Computed values

compound	space group	functional	result
ThCuAsO	P4/nmm	r²SCAN	ΔHf -2.1 eV atom⁻¹
3R-CuInO2	-	r2SCAN+rVV10	ρ_calc 6.44 g cm⁻³; energy relative to the most stable decomposition products 32 meV atom⁻¹; cohesive energy 4.46 eV atom⁻¹
YRhP	P213	r²SCAN	ρ_calc 6.50 g cm⁻³; cohesive energy 5.71 eV atom⁻¹; electronic density of states at the Fermi level N(EF) 0.20 per eV per atom
ordered In0.5Al0.5I2	I-42m	HSE06+D3	calculated bandgap 3.3 eV